DFT results

compound & space group & theory & remark & ΔH_f [eV per atom] \\
\hline
Ga4Sb3P & P-43m & SevenNet-l3i5 (machine-learned potential) & - & -0.16 \\
WMoO6 & P4/nmm & PBE & - & -2.06 \\
Sr2HgOsO6 & Fm-3m & AM05 & doubtful: it includes the strain energy of another functional's geometry & -1.64 \\
Al3P2As & P3m1 & PBEsol & doubtful: it includes the strain energy of another functional's geometry & -0.52 \\
SiSn & P3m1 & LDA & - & 0.19 \\
MgSnN2 & P3m1 & PBE & - & -0.22 \\
Ru3Co2Ni & P-3m1 & r2SCAN & doubtful: it includes the strain energy of another functional's geometry & 0.27 \\
PbGeO2 & P4/nmm & LAK & doubtful: it includes the strain energy of another functional's geometry & -1.23 \\
ZrVSi2 & Immm & PET-MAD-S 1.6 (machine-learned potential) & - & -0.32 \\
WHf2ReS5Se3 & Pm & r²SCAN+D3(BJ) & - & -1.04 \\
Fe4Co3Mn & P4/mmm & PBEsol & - & 0.02 \\
Al2NP & P-3m1 & PET-OMAD-S (machine-learned potential) & doubtful: it includes the strain energy of another functional's geometry & -0.35 \\
Mg5ZnO6 & C2/m & AM05 & doubtful: it includes the strain energy of another functional's geometry & -2.42 \\
Ca3LaSi8 & P-4m2 & PET-OMat-S (machine-learned potential) & - & -0.44 \\
RuNiCo2 & P4/mmm & LAK & doubtful & -0.02 \\
Zn2Sb2Te5 & P-3m1 & rev-vdW-DF2 & doubtful: it includes the strain energy of another functional's geometry & -0.15 \\
Cd6Se5Te & Cm & MACE-MPA-0 (machine-learned potential) & - & -0.61 \\
ScIn2YN4 & P3m1 & PET-MAD-S 1.6 (machine-learned potential) & - & -0.98 \\
AlB4N4P & Cm & rev-vdW-DF2 & - & -0.74 \\
MgZn2S3 & Cc & r2SCAN & - & -1.20 \\
TiSiC2 & P63mc & PW91 & doubtful: it includes the strain energy of another functional's geometry & -0.16 \\
AuCu3As2 & P-4m2 & LDA & - & 0.10 \\
TaMoP2Cl2 & P-6m2 & vdW-DF & - & -0.53 \\
Mg4As2Se & P-6m2 & optB88-vdW & - & -0.65 \\